Calculations on orthorhombic Pd8As (space group Cmmm, orthorhombic) with DFT (r2SCAN) yield a compression modulus of 173 GPa. With r2SCAN+U, we obtain for cubic In3NiO6 (space group Pa-3, cubic) an E_form of -1.63 eV atom⁻¹.